DFT results

At the HSE06-D3(BJ)//r²SCAN+rVV10 level, the reaction NH2(g) + H* → NH3(g) (abstraction by a radical) at a surface Al atom on H-covered AlN(0001) (H on three top atoms in four, 1.00 nm² cell) (remark: not checked against measurements) shows an adsorption energy before reaction (negative if bound) of -2.42 eV, a net reaction energy including product desorption, from separated reactants to separated products of -1.12 eV, a reaction energy to the adsorbed product state, referenced to the separated reactants, before desorption of -3.79 eV and a desorption energy E_des (gaseous product) of 2.67 eV.
According to r²SCAN on r²SCAN+rVV10 geometries, a free-standing (001)-cut membrane of rutile-structured TiO2 (P42/mnm) comprising 16 cationic layers (unpassivated) (remark: not checked against measurements) has a specific surface energy (mean of both faces) of 1.47 J/m^2 and an absolute vacuum-level difference between the two surfaces of 0.01 eV.
At the r²SCAN with HSE06 band edges level, an Au(Si) center in 4H-silicon carbide (space group P63mc, hexagonal) (at the 2b Wyckoff position with 4 C nearest neighbours, average distance 1.89 Å) shows a no-phonon line energy for hole trapping by the defect in charge state -1 of 1.75 eV, a structural relaxation energy after a defect of charge -1 captures a hole of 0.23 eV, a mean phonon energy Eph for capture of a hole by the -1 charge state of 82 meV, a lower bound on the Huang–Rhys factor S for hole capture in charge state -1 of 2.8, a classical activation energy for non-radiative capture of a hole by the defect with charge -1 of 2.54 eV and a free-to-bound emission linewidth at 300 K (hole capture in charge state -1) of 0.34 eV.
According to transition-state theory on ωB97M-V//r²SCAN+rVV10, the reaction [C2H3O2]* + HfCpCl3 → Cl* + [C2H3O2]Hf(C5H5)Cl2 (HfCpCl3 = trichloro(cyclopentadienyl)hafnium) at a full inhibitor layer of acetic acid (bound by AcOH + NH2* → C2H3O2* + NH3; 4.3 per nm²), less one molecule per cell, on amorphous Si3N4 with 4.3 NH2 and 4.3 NH per nm² (1.16 nm² cell, gas at 10 Pa) (remark: not checked against measurements; its edge-sharing tetrahedra may be unusually reactive; one patch of a glass that a learned potential made; the slab has a lower form; with estimated vibrations) has a log10(r_net / s⁻¹) per site at 150 °C, competing reactions neglected of -11.9, a log10(r_net / s⁻¹) per site at 250 °C, competing reactions neglected of -7.1 and a log10(r_net / s⁻¹) per site at 350 °C, competing reactions neglected of -5.5.